Simulation summary

* ZrHfO4 [Pc, monoclinic], point defect Co(Hf), polar orthorhombic phase, Hf and Zr in alternate (001) planes, charge -2, spin 3/2, about C1 symmetry, nucleus: O with 2 Zr at 1.98 to 2.08 Å and 1 Co at 2.13 Å, 2.13 Å from the atom with the most spin, mean of 2 alike: HSE ¹⁷O isotropic hyperfine coupling constant -10.6 MHz, anisotropic ¹⁷O hyperfine coupling constant b (A∥ = a + 2b) -2.26 MHz, quadrupolar coupling constant χ of oxygen-17 1.37 MHz, nuclear quadrupole coupling asymmetry η 0.87, atomic spin population (Voronoi partitioning) 0.032 electrons, Ns↑ − Ns↓ in the atom's PAW sphere 0.004 electrons
* an O vacancy with added N near the interface of monoclinic HfO2(001) on amorphous SiO2, 0.6 Å into the amorphous SiO2 from interface 1: HISS (remark: one site in one model; the defect moves or rebonds away from this site; includes a wider rearrangement of the stack; the same calculation in HSE06 missed its lab check) ε(+1/-1) − E_VBM (monoclinic HfO2) 3.40 eV
* H interstitial near the amorphous HfO2/amorphous Al2O3 interface, host a-Al2O3, depth from interface 1: 1.9 Å, bonded neighbors: 1 O at q = +1, 2 Al at q = -1: TASK (remark: one site in one model; a metastable level in HSE06; the H stays a proton, with its electrons on the stack's own atoms; not converged with the cell's size; the same calculation in HSE06 missed its lab check) thermodynamic charge-state transition energy (0/-1) measured from the valence band top of amorphous HfO2 1.84 eV
* amorphous In-Ga-O with In:Ga = 2:1, Ga atom (bonded to 5 O; 2.90 Å from the defect) at an O vacancy (charge +2; the missing O was bonded to 2 In and 1 Ga; nearest metals Ga at 2.0 Å, In at 2.3 Å, In at 2.6 Å, Ga at 2.9 Å and Ga at 3.7 Å): r²SCAN (remark: not checked against measurements; a learned potential made the glass; without the cell's charged background, about 0.2 eV higher per unit of positive charge; with the core hole its sign may differ) initial-state Ga 1s core-level shift (CLS) from the mean Ga binding energy in the defect-free film 0.22 eV, Ga 1s binding energy shift in the initial-state approximation, relative to the same atom without the defect 0.08 eV
* substitutional P on an In site near the Al2O3/InP(001) interface with In-terminated InP, InP side of interface 1 (upper cation-terminated (001) face, against Al2O3), 3.0 Å deep, coordinated by 4 P: HSE (remark: one site in one model; a metastable level; includes a wider rearrangement of the stack; this method missed its lab check) Et − Ev (+2/+1), InP 0.96 eV, energy from the +2/+1 defect transition level up to the InP CBM 0.37 eV, thermodynamic charge-state transition energy (+2/+1) measured from the valence band top of amorphous Al2O3 2.70 eV, trap level (+2/+1) below EC of a-Al2O3 2.74 eV
* α-quartz GeO2, nearest-neighbor Vac(Ge)–Hf(Ge) pair, charge -1, spin 1/2, about C1 symmetry, nucleus: O with 1 Ge at 1.70 Å and 1 Hf at 2.10 Å, part of the defect, 2.51 Å from the atom with the most spin: DD-PBE0 on HSE06 geometries ¹⁷O isotropic hyperfine coupling constant -8.66 MHz, anisotropic ¹⁷O hyperfine coupling constant b (A∥ = a + 2b) -3.83 MHz, quadrupolar coupling constant χ of oxygen-17 -6.96 MHz, atomic spin population (Voronoi partitioning) 0.021 electrons
* non-crystalline ZrF4, reaction ZrH3* + F* → Zr vacancy + ZrH3F(g) at a top Zr atom (originally bonded to 6 F), surface area of 1.39 nm² per cell: HSE06-D3(BJ)//r2SCAN+rVV10 (remark: not checked against measurements; one site of one small amorphous model) E_des of the etch product 3.93 eV
* extra Ir atom in PSG with P:Si = 1:8, charge state +3, EF at midgap, averaged over the lowest-energy site of each cell: r2SCAN+rVV10 on r2SCAN geometries (remark: not checked against measurements; the glass is a bond-switching model) E_sol (ref. bulk Ir) 10.27 eV, solution energy relative to an isolated Ir atom 2.69 eV
* N2 dissociation (N2* → 2 N*) on Ir(211) with 9.1 preadsorbed NH per nm², in-plane cell area 1.09 nm²: rev-vdW-DF2 (remark: this method missed its lab check on clean surfaces' barriers; the barrier may be too high, as the path starts above the reactants' lowest state) reverse barrier referenced to the products adsorbed separately 0.91 eV, ETS − E(gas-phase reactant) 2.15 eV, TS energy shift, covered minus clean surface, gas-referenced 1.64 eV
* gas-phase dissociation Pt(CO)2(thf)⁺ → Pt(CO)2 + THF⁺, thf: tetrahydrofuran: ωB97M-V//ωB97X-D3(BJ) (remark: not checked against measurements) ΔE of dissociation at 0 K 2.26 eV
* near-interface O vacancy in HfSiO4/Si(001), 2.7 Å into the amorphous HfSiO4 from interface 1, the upper (001) face of Si against HfSiO4, at a site bonded to 2 Hf + 1 Si, Fermi level at the VBM of Si, against O2 molecules: r²SCAN (remark: one site in one model; not checked against measurements) E_f (q = 0) 6.58 eV
* amorphous In-Ga oxide (In:Ga = 1:2), Ga atom (bonded to 4 O; 3.49 Å from the defect) at interstitial H (charge -1; as a hydroxyl; nearest metals Ga at 2.5 Å, Ga at 2.6 Å, In at 2.6 Å, Ga at 2.8 Å and In at 2.8 Å): r²SCAN (remark: not checked against measurements; a learned potential made the glass; metals trap two of the electrons, and in HSE06 such forms are almost never as stable as charge +1; includes a lasting rearrangement of the glass; without the cell's charged background, about 0.2 eV higher per unit of positive charge; with the core hole its sign may differ) initial-state Ga 1s core-level shift (CLS) from the mean Ga binding energy in the defect-free film 0.12 eV, Ga 1s binding energy shift in the initial-state approximation, relative to the same atom without the defect -0.08 eV
* polar orthorhombic Pca21 phase of Hf0.5Zr0.5O2 with selenium on 1.56% of the anion sites, fully relaxed Hf16Zr16O63Se supercell, one special quasi-random structure: r2SCAN+rVV10 (remark: not checked against measurements) Hill average of the bulk modulus, KH 216 GPa, GH 109 GPa
* PtSi [Pnma], free-standing 1.68 nm thick (100) film, 24 atomic layers, both faces Si-terminated and cut 0.96 Å above the next Pt layer: r²SCAN (remark: this method missed its lab check on elements' work functions) WF 5.08 eV
* GaN [P63mc], interstitial Cu at the threading screw (c-type) dislocation, Burgers vector [0001], line along [0001], lowest core structure found, one defect per 10.4 Å of line: r²SCAN (remark: not checked against measurements) core-site defect level (+1/-1) above bulk Ev 1.75 eV
* monoclinic HfO2, nearest-neighbor S(O)–S(O) pair, charge +1, spin 1/2, on the O site with 3 Hf at a mean 2.08 Å and the O site with 3 Hf at a mean 2.08 Å, about C1 symmetry, nucleus: Hf with 6 O at 2.04 to 2.25 Å and 1 S at 2.55 Å, 5.09 Å from the atom with the most spin: HSE (remark: this charge is never the stable one; the isotropic part lacks core polarization) hafnium-177 hyperfine interaction tensor eigenvalue closest to zero 79.2 MHz, ¹⁷⁷Hf principal hyperfine coupling constant (middle by magnitude) 80.4 MHz, ¹⁷⁷Hf principal hyperfine coupling constant (largest in magnitude) 109 MHz
* 4H-SiC, point defect Mo(Si), 4H polytype, charge -1, spin 3/2, on the quasi-cubic site of Si, about Cs symmetry, nucleus: Si with 4 C at 1.85 to 1.92 Å, 3.12 Å from the atom with the most spin: DD-PBE0 on HSE06 geometries atomic spin population (Voronoi partitioning) 0.055 electrons
* h-BN [P63/mmc], vacancy of B next to interstitial H, at the measured lattice, charge -2: r²SCAN q_Bader(B) for one atom 2.7 Å from the defect center 2.21 e, q_Bader(N) for one atom 2.7 Å from the defect center -2.22 e, q_Bader(B) for one atom 2.8 Å from the defect center 2.22 e, q_Bader(N) for one atom 2.8 Å from the defect center -2.22 e, q_Bader(N) for one atom 3.0 Å from the defect center -2.20 e, q_Bader(B) for one atom 3.0 Å from the defect center 2.24 e
* gaseous CF3COF, name: trifluoroacetyl fluoride: binary-encounter-Bethe (BEB) theory on G0W0 levels//ωB97X-D3(BJ) (remark: not checked against measurements) ⟨σ_ion v⟩ for Maxwellian electrons at kT_e = 2 eV 1.9e-17 m³/s, ⟨σ_ion v⟩ for Maxwellian electrons at kT_e = 3 eV 3.2e-16 m³/s, ⟨σ_ion v⟩ for Maxwellian electrons at kT_e = 5 eV 3.8e-15 m³/s, ⟨σ_ion v⟩ for Maxwellian electrons at kT_e = 10 eV 3.3e-14 m³/s
* O interstitial near the Si(001) interface with Al2O3, 0.7 Å into the Si from interface 2, the lower (001) face of Si against Al2O3, bonded to 2 Si at charge 0, Fermi level at the VBM of Si, against O2 molecules: r²SCAN (remark: one site in one model; not checked against measurements) E_f (q = 0) -4.00 eV
* an O vacancy with added NH near the interface of SiO2 on the polar faces of GaN, 0.7 Å into the amorphous SiO2 from interface 1, the Ga face, (0001), of GaN against SiO2: HISS (remark: one site in one model; shallow levels aren't counted) stable charge state at the VBM of GaN 2 e, thermodynamically stable charge state at EF = E_CBM in GaN 0.00 e
* Eu-substituted polar orthorhombic HfO2 with Eu on 6.25% of cation sites and 1.56% of the O sites vacant to compensate it, stress-free, single Hf30Eu2O63 special quasirandom structure, collective polarization reversal through the Pbcm intermediate with oxygen crossing the cation planes: GGA-PBEsol (remark: the same calculation in r2SCAN+rVV10 missed its lab check; real films switch at far lower fields) theoretical intrinsic coercivity from the steepest slope of the polarization-reversal path, forward 18.2 MV/cm, intrinsic coercive field from max. dE/dP along the path, backward switching 18.3 MV/cm
* rearranged form of amorphous SiO2 with F, one impact of a neutral 50 eV Ar atom, incident along the normal, on a line that passes 0.56 Å from F 1.4 Å below the top and 0.92 Å from Si 2.3 Å below the top, slab at 0 K, depths below the host's highest atom, negative above it: r2SCAN molecular dynamics (remark: the slab is thin for this impact; one trajectory, not a mean; a learned potential made the glass) depth z of the projectile 29.5 fs into the simulation 1.32 Å, depth z of the projectile 41.8 fs into the simulation 1.60 Å, depth z of the projectile 70.1 fs into the simulation 1.65 Å, depth z of the projectile 119.4 fs into the simulation 1.27 Å, depth z of the projectile 189.5 fs into the simulation 0.80 Å, depth z of the projectile 251.9 fs into the simulation 0.45 Å
* otherwise H-covered Si(001)-2×1, band of the umbrella of SiH3 bonded to Ge (mixed with the umbrella of SiH3 bonded to Si; one mode per cell) at the reacting site after the step Si2H6(g) → SiH3* + SiH3* (at neighbouring atoms of two dimers in one row (bare Si and bare Ge)), 2.4 nm² cell: r2SCAN+rVV10 (remark: not checked against measurements; the product may have lower forms) integrated IR absorption intensity per cell, polarised along the surface normal 19 km/mol
* TaN [P-62m], Ar trapped at a vacancy of N, Ar next to 5 Ta and 4 N: r²SCAN Bader charge on Ar -0.47 e, QTAIM atomic basin volume of Ar 13.2 Å³
* rutile SnO2 [P42/mnm], F on O's site next to In on Sn's site, charge +1, spin 1/2, about Cs symmetry, nucleus: Sn with 6 O at 2.01 to 2.18 Å, 2.18 Å from the atom with the most spin: DD-PBE0 on HSE06 geometries atomic spin population (Voronoi partitioning) -0.006 electrons
* gas-phase dissociative electron attachment e⁻ + PMe2(NEt2) → PMe(NEt2)⁻ + CH3: CCSD(T)//ωB97X-D3(BJ) (remark: not checked against measurements) minimum energy thermochemically required for the reaction at 0 K 2.34 eV
* adsorbate-free In2O3(111) in the bixbyite structure, C atom (bonded to 3 H and C) of intact adsorbed EtSH, θ = 0.56 nm⁻²: r2SCAN ΔSCF on r2SCAN+rVV10 geometries (remark: its lab check passed, but had no case like this; at best metastable, as a reacted form is lower) EB(C 1s) (adsorbate-free surface E_vac = 0, calibrated to one experimental line) 290.60 eV
* surface step MoCl4* + H* → MoCl3* + HCl* on the Si-terminated Mo3Si(110) surface carrying 14.8 preadsorbed H per nm², in-plane cell area 1.35 nm²: r2SCAN+rVV10//rev-vdW-DF2 (remark: the same calculation in rev-vdW-DF2 missed its lab check on clean surfaces' barriers; the layer rearranges into a higher form than its reference, and a lower one may exist; the clean surface's value is doubtful; the barrier may be too low, as DFT didn't follow the whole path; only an estimate, as no saddle converged) TS energy shift, covered minus clean surface, gas-referenced 1.76 eV
* one Mg adatom on adsorbate-free anatase TiO2(101): r2SCAN+rVV10 (remark: this method missed its lab check on metal adatoms; the adatom is metastable, as it's lower once it enters or rearranges the surface; it lies within the top layers, so is no ordinary adatom) adsorption energy relative to the free atom (negative = bound) -3.194 eV
* GaAs [F-43m, cubic], Sn_Ga at the As-core Lomer edge dislocation, Burgers vector 1/2⟨110⟩, line along ⟨110⟩, glide plane (001), core structure: 5/7 ring, one defect per 16.0 Å of line: r²SCAN (remark: the crystal between the cell's cores is strongly sheared) dNN(Sn), bulk, q = +1 2.60 Å, Lowdin charge of Sn, bulk defect in charge state +1 0.50 e
* a free-standing (001) film of 6 cation layers cut from antipolar orthorhombic (Pbca) ZrO2, indexed on a 10.1 × 5.3 × 5.1 Å cell, with 2 × (O replaced by 2 F) on each face per 53 Å² cell: r2SCAN+rVV10 (remark: not checked against measurements) surface relaxation of the metal-layer spacing d_1,2 compared with the bulk crystal (first layer outermost, mean of both surfaces) -2.6 %, surface relaxation of the metal-layer spacing d_2,3 compared with the bulk crystal (first layer outermost, mean of both surfaces) -0.2 %, surface relaxation of the metal-layer spacing d_3,4 compared with the bulk crystal (first layer outermost, mean of both surfaces) -0.3 %